First-principles data

amorphous In2O3, O atom (bonded to 4 In; 3.23 Å from the defect) at two interstitial H from a split H2 (charge 0; as one H on metal and a hydroxyl; the metals nearest to either H are In at 1.7 Å, In at 2.7 Å, In at 2.8 Å, In at 2.9 Å and In at 3.2 Å)
functional: DFT-r2SCAN
remark: not checked against measurements; a learned potential made the glass; includes a lasting rearrangement of the glass; with the core hole its sign may differ
initial-state O 1s core-level binding energy shift relative to the O average in the defect-free film: 0.35 eV
change in the atom's initial-state O 1s binding energy on introducing the defect: 0.04 eV

adsorbate-free Ag(111) surface, ordered monolayer of the carboxylic acid C7HF5O2 (R-COOH → RCOO* + ½ H2, R = pentafluorophenyl), molecules packed at 2.78 per nm², 1 to a cell
functional: BEEF-vdW on rev-vdW-DF2 geometries
remark: this kind of calculation missed its lab check; such changes were mostly too negative
overlayer-induced change in work function ΔW: 0.90 eV

TiC in Fm-3m, Sn migration by the interstitial mechanism
functional: PBEsol on r2SCAN geometries
remark: not checked against measurements
migration barrier in all three dimensions: 5.14 eV
formation energy of the highest transition state for Sn migration, referenced to bulk Sn: 14.19 eV
relative energy of the true interstitial configuration, referenced to the most stable configuration with the atom on a host site: 3.82 eV
interstitial migration energy E_m along a path that never takes a substitutional site: 1.33 eV

bare ruthenium (0001) substrate, band of the up-and-down vibration of H bonded to three Ru (one mode per cell) at the reacting site after the step OMe* → H2C=O* + H* (earlier: OMe is adsorbed alone), 1.0 nm² per periodic cell
functional: rev-vdW-DF2
remark: not checked against measurements; the product may have lower forms
I_IR per cell (E ⊥ surface): 0.0 km/mol

hydrogen at a coherent Σ3 (111)[1-10] twin boundary in face-centered cubic iridium, at interstitial sites, 3.12 atoms nm⁻² of solute
functional: PBEsol + Landauer transport
remark: the same calculation in r2SCAN missed its lab check on pure metals' clean boundaries; the solute hardly binds there; the solute's site lies off the boundary plane; may not be converged
impurity-induced excess boundary resistance (resistance × area): 0.011 fΩ m²
RA: 0.107 fΩ m²
mean probability of electron backscattering at the interface: 17.1 %
Landauer conductance per unit area: 1.588 ×10¹⁵ S/m²

ZnTe in F-43m, Cl on Te's site next to interstitial H, charge 0, C2v symmetry
functional: HSE06 at r2SCAN's lattice
H–Zn separation averaged over 2 neighbours of the defect's hydrogen atom (64-site supercell, single-k-point sampling): 1.722 Å
Cl–Zn separation averaged over 2 neighbours of the defect's chlorine atom (64-site supercell, single-k-point sampling): 2.390 Å

WOCl4* → WCl4* + O* on the Si-terminated tetragonal WSi2(112) surface with 3.2 N(CH3)2/nm² preadsorbed, slab cell with a surface area of 1.24 nm²
functional: rev-vdW-DF2
remark: this method missed its lab check on clean surfaces' barriers; the barrier may be far too high, as the path may not begin at the reactant's lowest pose; the surface itself rearranges; the path may rise further; only an estimate, as no saddle converged
E_TS − E_IS, with the adsorbed reactant as initial state: 1.54 eV

clean TiN(100) surface, ordered monolayer of the thiol C11H22S (R-SH → RS* + ½ H2, R = undec-10-enyl), molecules packed at 3.74 per nm², 1 to a cell
functional: r2SCAN+rVV10 on rev-vdW-DF2 geometries
remark: this kind of calculation missed its lab check; such changes were mostly too negative
overlayer-induced change in work function ΔW: 1.33 eV

amorphous In-Ga-Zn oxide (In:Ga:Zn = 2:1:3), O atom (bonded to 2 In and 1 Zn; 3.40 Å from the defect) at an O vacancy holding one H (charge -1; as H on metal; the missing O was bonded to 2 In and 2 Zn; nearest metals Zn at 1.8 Å, Zn at 1.9 Å, In at 2.4 Å, In at 3.1 Å and Zn at 3.5 Å)
functional: DFT-r2SCAN
remark: not checked against measurements; a learned potential made the glass; the structure isn't a minimum in HSE06; it may ionize in a larger cell; metals trap two of the electrons, and in HSE06 such forms are almost never as stable as charge +1; without the cell's charged background, about 0.2 eV higher per unit of positive charge; with the core hole its sign may differ
initial-state O 1s core-level binding energy shift relative to the O average in the defect-free film: -0.49 eV
change in the atom's initial-state O 1s binding energy on introducing the defect: 0.05 eV

ZrSiO4 in I41/amd, Y on Zr's site next to interstitial H, charge -1, spin 1/2, about C1 symmetry, nucleus: Si with 4 O at 1.59 to 1.68 Å, 3.9 Å from the atom with the most spin
functional: DD-PBE0 on HSE06 geometries
remark: this charge is never the stable one; the isotropic part lacks core polarization
²⁹Si Fermi contact term: -6.61 MHz
anisotropic HF interaction constant b for ²⁹Si (defined by A∥ = a + 2b): -0.54 MHz

reaction 2 Ni(EtCp)2(g) + 3 Al(CH3)3(g) + 5/2 H2(g) → Ni2Al3(s) + 4 cyclo[C(CHCH3)CHCHCHCH](g) + 9 CH4(g)
functional: optB88-vdW//rev-vdW-DF2
remark: this method missed its lab check, putting depositions too far uphill
reaction energy without zero-point or thermal corrections: -5.95 eV
reaction Gibbs energy at 200 °C with all gaseous species at partial pressures of 1 bar: -8.50 eV
reaction Gibbs energy at 300 °C with all gaseous species at partial pressures of 1 bar: -9.07 eV
reaction Gibbs energy at 400 °C with all gaseous species at partial pressures of 1 bar: -9.61 eV

hydroxylated (101) face of α-cristobalite SiO2 with 4.9 OH nm⁻² present as single silanols, band of the Hf-H stretch of HfH bonded to two Cl and two O (one mode per cell) at the reacting site after the step O-HfCl3* + H2 → O-HfHCl2* + HCl (earlier: HfCl4 binds at O-H and loses Cl as HCl), 1.6 nm² per periodic cell
functional: DFT-PBEsol
remark: such values missed their lab check in r2SCAN+rVV10; the product may have lower forms
harmonic vibrational frequency: 1584 cm⁻¹